Q: What does r²SCAN+rVV10 give for one O2 molecule on free-standing monolayer h-BN with a four-atom hole (one N and its three neighbours) whose 6 rim atoms each carry one H?
A: The zero-point energy shift of the penetration transition state relative to the free-gas limit is 0.045 eV.